DFT results

Task: estimate the PBE result for a (11-20) slab of As2BeGe (P3m1, No. 156) (3.8 Å thick film) (remark: doubtful: it includes the strain energy of another functional's geometry).
Answer: surface energy 0.52 J/m2

Task: estimate the PBE result for a (110) slab of C2TaZr (P4/mmm, No. 123) (4.6 Å thick film).
Answer: work function 3.08 eV

Task: estimate the PET-OMat-S (machine-learned potential) result for the (11-20) surface of MgSiAs2 (P3m1) (8.0 Å film).
Answer: surface energy 0.26 J/m2

Q: What does PBEsol give for Nb2VMoO6 (R3)?
A: The density of states within about 0.4 eV of the Fermi level is 0.458 states/eV per atom, the spin polarisation near the Fermi level is -16.71 % and the largest spin moment on one atom is 1.539 μB.

Q: What does SevenNet-l3i5 (machine-learned potential) give for a neutral Li vacancy in LiTi2O4 (I41/amd) (28-atom cell, from the pure elements)?
A: The formation energy is 2.31 eV.

Task: estimate the LDA result for Ge2O8SiSn (P1, No. 1).
Answer: theoretical band gap 3.26 eV

Task: estimate the PBE+D3(BJ) result for a 2D slab of BiSbTe3 (R3m, No. 160) (2 layers thick).
Answer: hole mass (harmonic mean over directions) 0.229 m_e

Q: What does PBE+D3(BJ) give for N substituting for O in ZrO2 (P-3m1) (5.56% N)?
A: The net spin moment of the cell is 0.999 μB and the largest spin moment on one atom is 0.486 μB.

Q: What does WC give for substitutional arsenic on the sulfur site (As_S) (site 2 of 3) in S7SeSn4 (R3m, No. 160) (with 7.14% arsenic) (remark: doubtful)?
A: The net spin moment of the cell is 0.321 μB and the largest spin moment on one atom is 0.144 μB.

Q: What does PBEsol give for Bi3CoMnSb (Pm, No. 6)?
A: The density of states within about 0.4 eV of the Fermi level is 0.630 states/eV per atom, the spin polarisation near the Fermi level is -13.99 % and the largest spin moment on one atom is 3.522 μB.

Task: estimate the PBEsol result for the (11-20) surface of NiAs-type PtBi (P63/mmc) (6.5 Å film) (remark: doubtful).
Answer: density of states within about 0.2 eV of the Fermi level 0.531 states/eV per atom

Task: estimate the PBE+D4 result for a slab model of the (0001) surface of Ag (approximately 7 Å thick).
Answer: density of states within about 0.2 eV of the Fermi level 0.293 states/eV per atom

Task: estimate the PW91 result for a (0001) slab of O3Y2 (R-3c, No. 167) (5.1 Å thick film).
Answer: ionization potential 3.41 eV

Task: estimate the r²SCAN result for substitutional bromine on the sulfur site (Br_S) (site 2 of 2) in orthorhombic AgInS2 (1 of 16 replaced).
Answer: lattice constant a 7.113 Å, lattice constant b 8.337 Å, lattice constant c 6.828 Å, mean distance from the doped site to its 4 nearest neighbours 2.900 Å and change in volume per atom 2.662 %

Task: estimate the HSE06@PBE result for a (11-20) slab of MgPbSSe (R3m, No. 160) (6.0 Å thick film).
Answer: ionization potential 4.88 eV

Q: What does r²SCAN give for substitutional niobium on the selenium site (Nb_Se) in glaserite-type K3NaO8Se2 (P-3m1, No. 164) (1 of 6 replaced)?
A: The lattice constant a is 5.881 Å, the lattice constant c is 7.544 Å, the mean distance from the doped site to its 4 nearest neighbours is 1.845 Å and the change in volume per atom is 2.317 %.

Task: estimate the r²SCAN+rVV10 result for a (100) slab of CGe2Si2Sn (Imm2, No. 44) (3.8 Å thick film).
Answer: electron affinity 4.17 eV

Task: estimate the r²SCAN result for the (11-20) surface of BaSn5 (P6/mmm) (8.0 Å film).
Answer: mean distance to the nearest neighbour 3.160 Å, distance between the film's outermost nuclei 5.300 Å and shortest distance between two atoms 2.977 Å

Q: What does PET-MAD-S 1.6 (machine-learned potential) give for a (11-20) slab of CuInSe2 (R3m, No. 160) (6.2 Å thick film)?
A: The surface energy is 0.40 J/m2.

Task: estimate the PBE result for a (0001) slab of Ge2Nb (P6222, No. 180) (9.1 Å thick film).
Answer: work function 4.22 eV

Q: What does r²SCAN give for TiCrSb2 (P-3m1) (remark: doubtful)?
A: The density of states within about 0.2 eV of the Fermi level is 0.354 states/eV per atom, the mean Fermi velocity is 2.821 10⁵ m/s, the spin polarisation near the Fermi level is -23.69 % and the largest spin moment on one atom is 2.782 μB.

Q: What does LDA give for a (001) slab of β-P4Ru (11.7 Å thick film)?
A: The ionization potential is 5.17 eV.

Task: estimate the r²SCAN result for Ca3S2Se (P-6m2, No. 187).
Answer: formation energy -2.33 eV/atom

Q: What does PBEsol give for a slab model of the (311) surface of Au (approximately 9 Å thick)?
A: The theoretical band gap is 0.00 eV.